DFT results

compound & system & functional & nearest-neighbor Ru-Si distance (shortest) [angstrom] & nearest-neighbor Ru-Co distance (shortest) [angstrom] & Bader charge of the Ru solute [e] & solute-induced expansion normal to the boundary (relative to the clean boundary) [angstrom] \\
\hline
Ru substituting for Co at the Σ9 (221)[1-10] symmetric tilt grain boundary in fluorite CoSi2 & 0.79 solute atoms per nm² & DFT (r2SCAN) & 2.35 & 2.72 & -1.20 & 0.01 \\